{"formula": "Pt₂Cs₃FrH₄", "sg": "Amm2, no. 38", "xc": "MS2", "V/N [A^3/atom]": 26}
{"formula": "AlPd₂Fe₂", "sg": "R3̄m, no. 166", "xc": "HSE06", "V/N [A^3/atom]": 14}